First-principles data

rev-vdW-DF2 gives Ga4 N6 Sc1 Y1 in Cm (+2.4% (001) biaxial strain) a reciprocal of the direction-averaged inverse hole effective mass of 1.524 m0.
HSE06@PBE gives In1 K1 S2 in R-3m (+0.75% (0001) biaxial strain) a calculated smallest direct gap of 3.082 eV.
DFT-PBE gives Ge3 Mo1 Si3 W2 in Cm (+1.5% strain along [001], no Poisson relaxation) a density of states N(E) averaged over approximately EF ± 0.2 eV of 0.157 states/eV per atom, a strain-induced change in total energy of 4.122 meV/atom and a uniaxial stress (tension positive) of 5.763 GPa.
DFT-PBEsol gives Mo2 N3 W1 in P6_3/mmc (-1.6% (0001) biaxial strain) a unit-cell parameter a of 2.788 angstrom, a lattice constant c of 17.19 angstrom, a crystallographic density Dx of 11.99 g/cm³, a mean distance to the closest neighbouring atom of 2.149 angstrom, a minimum distance from W to its nearest neighbors of 2.152 angstrom and a longest W–X distance (X = first-shell neighbor) of 2.152 angstrom.
DFT-PBEsol predicts that Mg1 O2 Zn1 in R3m has a unit-cell parameter a of 3.234 angstrom, a lattice constant c of 15.71 angstrom, a crystallographic density Dx of 4.260 g/cm³ and a mean distance to the closest neighbouring atom of 1.969 angstrom.
MACE-MPA-0 (machine-learned potential) predicts that Ba1 O6 Sr1 Ti2 in Fm-3m has an average volume per atom of 13 A^3/atom.
Stillinger-Weber (force field) gives S3 Se1 Te1 Zn5 in C222 a B0 of 81 GPa.
RPBE gives Ag1 Li2 Pd1 in Fm-3m (remark: doubtful) an average vF of 8.711 10⁵ m/s.